Computed values

Compound & Space group & Case & Method & Remark & Binding energy of interstitial He to the vacancy (positive if they attract, without zero-point energy) [eV] & Binding energy of interstitial He to the vacancy (positive if they attract, with zero-point energy) [eV] \\
\hline
titanium monosilicide & Pnma, no. 62 & He at a vacancy trap on the Ti sublattice, He coordinated by 7 Si and 6 Ti & r²SCAN & not checked against measurements & 2.84 & 2.84 \\